Computed values

near-interface oxygen vacancy in a-Al₂O₃/a-InGaZn₄O₇, 2.1 Å into the amorphous Al2O3 from interface 2, at a site bonded to 3 Al | HSE06 hybrid DFT (remark: one site in one model; one charge is only metastable; a nearby site is lower; a lower state of another sort isn't counted; not converged with the cell's size; a lower structure may be missing; this method missed its lab check) | thermodynamic charge-state transition energy (+2/+1) measured from the valence band top of amorphous InGaZn₄O₇ 3.54 eV | thermodynamic transition level (+2/+1), energy below the conduction band minimum of amorphous InGaZn₄O₇ -1.07 eV | thermodynamic charge-state transition energy (+2/+1) measured from the valence band top of amorphous Al₂O₃ 3.52 eV | thermodynamic transition level (+2/+1), energy below the conduction band minimum of amorphous Al₂O₃ 1.92 eV | thermodynamic charge-state transition energy (+2/0) measured from the valence band top of amorphous InGaZn₄O₇ 2.84 eV | thermodynamic transition level (+2/0), energy below the conduction band minimum of amorphous InGaZn₄O₇ -0.37 eV
missing O atom near the interface of an Al₂O₃ film on Al₀.₂₅Ga₀.₇₅N(0001), 3.0 Å into the amorphous Al2O3 from interface 1, the Ga face, (0001), of Al0.25Ga0.75N against Al2O3, at a site bonded to 4 Al, Fermi level at the VBM of Al0.25Ga0.75N, against O2 molecules | HSE06 hybrid DFT (remark: one site in one model; a lower structure may be missing; not checked against measurements) | formation energy of the defect with charge q = +2 0.05 eV
one Au atom on free-standing pristine monolayer 1T-ZrS2, where it lands | r²SCAN+rVV10 | Bader charge of Au 0.05 e | minimum Au–S distance 2.26 Å | minimum Au–Zr distance 2.79 Å
O_i in a-In-Ga-O (In:Ga = 3:1), at a site where it rests at charge 0 as a peroxide ion, with O bonded to In at 2.18 Å, In at 2.20 Å, In at 2.37 Å, and O bonded to Ga at 2.14 Å, In at 2.19 Å | HSE06 (relaxed in HSE06) (remark: a learned potential made the glass; not checked against measurements, and a related check on crystals missed; one site in one model) | (0/1−) charge transition level below the CBM -0.26 eV | (0/1−) charge transition level above the VBM 2.58 eV
FeSi-type ruthenium monosilicide, Si-site P | HSE06 hybrid DFT (remark: an unsure finite-size correction; spin-orbit coupling matters here, and is left out; a less sure level; this method missed its lab check) | (1+/0) charge transition level above the VBM 0.51 eV | (1+/0) charge transition level below the CBM 0.24 eV
magnesium and zirconium co-doped AlN, rocksalt phase, at 8.33% and 8.33% of the cation sites, respectively, stress-free, one quasi-random Al40Mg4Zr4N48 cell | DFT-LDA (remark: not checked against measurements) | lattice parameter a 4.097 Å
β-Si₃N₄(0001) functionalized with NH₂ at 6.0/nm² and NH at 6.0/nm², band of the symmetric N-H stretch of weakly hydrogen-bonded NH2 bonded to Si (2 modes per cell) at the reacting site before the step N-H* + SiMe3Cl → N-SiMe3* + HCl, 1.5 nm² cell | rev-vdW-DF2 (remark: not checked against measurements) | surface-normal component of the infrared intensity per cell 0.0 km/mol
the reaction Ti(N(CH3)2)2(Cp)* → Ti(N(CH3)2)(Cp)* + N(CH3)2* on Si-terminated C54-TiSi2(111) | harmonic transition-state theory on rev-vdW-DF2 (remark: this method missed its lab check on barriers) | log10 of the forward rate constant in s⁻¹ at 200 °C 10.6 | log10 of the forward rate constant in s⁻¹ at 300 °C 11.1 | log10 of the forward rate constant in s⁻¹ at 400 °C 11.5 | log10 of the reverse rate constant in s⁻¹ at 300 °C, per site at unit coverages 5.0